First-principles data

Compound; Space group; System; Functional; Result
Br3 Cl1 Cs1 In1 Rb2; Pm; -1.6% biaxial strain in the (001) plane; PBEsol; "energy relative to the unstrained cell 0.996 meV/atom; mean in-plane stress, positive in tension -0.256 GPa"
ordered Zn₀.₂₅Cd₀.₇₅Te; P4̄3m; -; PET-OMat-S+D3(BJ) (machine-learned potential); volume 33.0 Å³ per atom
Ca4 Cl5 P1; C2/m; -; r²SCAN; calculated smallest direct gap 2.299 eV
CdZn4Te5; P3m1; -; bond-order (force field); "shear modulus (Hill average) 19.64 GPa; Young's modulus (Hill average) 52.17 GPa; elastic constant C11 71.95 GPa; elastic constant C12 38.93 GPa; elastic constant C13 35.67 GPa; elastic constant C33 92.68 GPa"